First-principles data

DyNi2Si2 [#139] was studied in r²SCAN, where its ρλ figure of merit along the worst transport axis equals 11.7 ×10⁻¹⁶ Ω m².

Within r²SCAN, ScPd2 [#62] is found to have an average Bader charge of Sc of 1.63 e and an average Bader charge of Pd of -0.81 e.

Within r²SCAN, Ti3ZnGa2 [#123] is found to have a 3d-projected local density of states at the Fermi level per eV per titanium atom of 0.71, a 3d-projected local density of states at the Fermi level per eV per zinc atom of 0.013, a 4s-projected local density of states at the Fermi level per eV per gallium atom of 0.011 and a 4p-projected local density of states at the Fermi level per eV per gallium atom of 0.14.

Within r²SCAN, TiNbC [P3m1] is found to have a ħω_p (intraband, unscreened) of 3.09 eV, a minimum unscreened plasma energy over polarizations of 3.04 eV, an energy of the lowest plasmon mode of 18.47 eV, a solar energy absorption of an opaque layer of 48 %, a T_lum (film thickness 10 nm) of 23 % and a bandwidth of hyperbolic dispersion of 0.00 eV.

Ca2MgPt4Si3 [#115] was studied in r²SCAN, where its ħω_p (intraband, unscreened) equals 4.45 eV, its minimum unscreened plasma energy over polarizations equals 3.34 eV, its energy of the lowest plasmon mode equals 16.82 eV, its Q_LSP (−ε′/ε″) at 633 nm equals 0.73, its solar energy absorption of an opaque layer equals 37 % and its T_lum (film thickness 10 nm) equals 39 %.

NiCo2Te6 [#162] was studied in r2SCAN+rVV10, where its interband imaginary permittivity ε″ at 3 eV equals 9.8 and its interband imaginary permittivity ε″ at 5 eV equals 6.8.

Within r²SCAN, FeCo5Al6 [Cmmm] is found to have an iron 3d occupation number per atom of 7.2, a centroid of the occupied Fe 3d PDOS (EF = 0) of -1.42 eV, a cobalt 3d occupation number per atom of 8.1, a centroid of the occupied Co 3d PDOS (EF = 0) of -1.89 eV, an aluminum 3p occupation number per atom of 2.3 and a centroid of the occupied Al 3p PDOS (EF = 0) of -4.30 eV.

Within r²SCAN, Hf3Mn2Rh [#123] is found to have a slope of ln(magnetic moment) vs. ln(volume) of 7.01 and a bulk modulus (K) of 172 GPa.

SrZrCu4Al2 [#187] was studied in r²SCAN, where its interband imaginary permittivity ε″ at 0.5 eV equals 19, its interband imaginary permittivity ε″ at 0.75 eV equals 32, its interband imaginary permittivity ε″ at 1 eV equals 33, its interband imaginary permittivity ε″ at 1.25 eV equals 23, its interband imaginary permittivity ε″ at 1.5 eV equals 18 and its interband imaginary permittivity ε″ at 2 eV equals 17.

Within r2SCAN+rVV10, C8H10N4OS2 [#4] is found to have a C44 of 2.6 GPa, a C55 of 4.0 GPa, a C66 of 6.0 GPa, a C15 of -0.7 GPa, a C25 of -1.6 GPa and a C35 of -2.6 GPa.

CaLa3Mn4O10 [#7] was studied in r2SCAN+U, where its energy offset ΔE to the next same-spin valence band equals 0.36 eV.

Within r2SCAN+rVV10, C10H4I2O3 [#2] is found to have an iodine 5p occupation number per atom of 4.8 and an occupied I 5p band centre relative to the VBM of -1.55 eV.

Within r2SCAN with spin–orbit coupling, RbTlIn2Br4 [#10] is found to have a SOC-induced valence-band spin splitting of 0.00 meV, a valence-band spin-splitting strength αv of 0.00 eV Å, a SOC-induced conduction-band spin splitting of 0.00 meV and a spin-splitting coefficient α for conduction electrons of 0.00 eV Å.

Within r²SCAN, Ti4SiB [#124] is found to have a Ti-site Vzz of 2.54 ×10²¹ V/m², a (Vxx − Vyy)/Vzz at the Ti site of 0.10, a modulus of the titanium nuclear quadrupole coupling e²Qq/h of 15.2 MHz, a highest Ti NQR frequency of 3.25 MHz, a Si-site Vzz of 3.52 ×10²¹ V/m² and a (Vxx − Vyy)/Vzz at the Si site of 0.00.

Ba8Sr6Pt [R-3] was studied in r²SCAN, where its net spin magnetic moment including spin–orbit interaction equals 1.45 μB per formula unit.

AgTeO4 [#66] was studied in r²SCAN, where its K/μ equals 3.06, its longitudinal elastic wave velocity (vl) equals 4.61 km s⁻¹, its shear-wave speed cs equals 2.20 km s⁻¹, its average elastic wave velocity vm equals 2.47 km s⁻¹, its θD equals 302 K and its amorphous limit of the lattice thermal conductivity equals 0.84 W/m-K.

Na6FeBr6Cl2 [Fm-3m] was studied in r2SCAN+U+rVV10, where its net magnetic moment μ equals 0.00 Bohr magnetons per atom.

Within r²SCAN, La2Ni2Ga [#127] is found to have an average Bader charge of La of 1.24 e, an average Bader charge of Ni of -0.88 e and an average Bader charge of Ga of -0.73 e.

Within r2SCAN with spin–orbit coupling, AgGaGeSe4 [I-4] is found to have a SOC-induced valence-band spin splitting of 0.00 meV and a SOC-induced conduction-band spin splitting of 0.00 meV.

Within r²SCAN, Sc4SiCBi [#63] is found to have a reflectance trough wavelength of 480 nm and a reflectance at the dip of 40 %.

BiTeSe [#12] was studied in r2SCAN+rVV10, where its m*_DOS,h equals 0.59 mₑ, its 300 K effective density of valence-band states NV equals 1.1e+19 cm⁻³ and its energy separation ΔE to the next valence band equals 0.22 eV.

Ta2NbC3 [#71] was studied in r²SCAN, where its modulus of the niobium nuclear quadrupole coupling e²Qq/h equals 11.5 MHz and its highest Nb NQR frequency equals 1.91 MHz.

Within r²SCAN, Nb2Ni3Ga [P63/mmc] is found to have a cell volume per atom of 13.3 A^3/atom.

BaNiIn4 [#51] was studied in r²SCAN, where its dNN(Ni–In) equals 2.53 Å and its dNN(Ba–Ni) equals 3.56 Å.